DFT results

Crystal	Symmetry	System	Method	Remark	Result
orthorhombic cobalt copper silicide (CoCuSi2)	Pmn21	-	MACE-MPA-0 (machine-learned potential)	-	softest optical mode frequency at q = 0 (negative if unstable) 103.3 cm^-1
rhombohedral ordered Sn0.5Ge0.5S0.5Te0.5	R3m	-	PBE0	-	computed widest band gap in the vicinity of the Fermi level 1.356 eV; computed energy gap between occupied and unoccupied states 1.356 eV
cubic ordered Si0.875Ge0.125	P-43m	-	r2SCAN	-	lattice constant a 5.475 Å
trigonal indium gallium aluminum phosphide (InGa4AlP6)	P3m1	titanium-for-gallium substitution (site 1 of 4), 1 out of 12	PBE0	doubtful	computed widest band gap in the vicinity of the Fermi level 1.780 eV; computed energy gap between occupied and unoccupied states 1.780 eV
ordered Hf0.5Zr0.5Te0.75Se0.75S0.5	-	two-dimensional (2D) nanosheet	HSE06@PBE	-	E_vac − E_CBM 4.7 eV
rhombohedral ordered Ga0.5Al0.5As0.5Sb0.5	R3m	germanium-for-arsenic substitution, +0.8% biaxial strain in the (0001) plane (indexed on the ordered cell), 1 in 7	rSCAN	doubtful: it includes the strain energy of another functional's geometry	substitution energy E_sub 1.4 eV
InGaAl4N6	Cm	-	r2SCAN	-	vt (polycrystal) 4.882 km/s; Debye temperature (elastic) 719.2 K
orthorhombic IrSbTe (100)	Pca21	film 9.6 angstroms in thickness	HSE06@PBE	doubtful: the step to a band edge, which was taken from another method's bands, may not hold here	E_vac − E_CBM 4.6 eV
cubic ReSTe (001)	F-43m	film 15.3 angstroms in thickness	PBE	-	surface energy γ 0.5 J/m2
PbSb2O6-type CaSb2O6	P-31m	(11-20) surface, 10.5 Å film	HSE06@PBE	-	computed smallest valence-to-conduction band gap at the same k-point 3.566 eV
BiSbSTe2	R3m	sheet, 1 layer	PET-OMat-S+D3(BJ) (machine-learned potential)	-	cleaving energy 0.4 J/m2
cubic K	Im-3m	-	LDA	-	D(E) averaged from about 0.4 eV below to about 0.4 eV above EF 0.795 states/eV per atom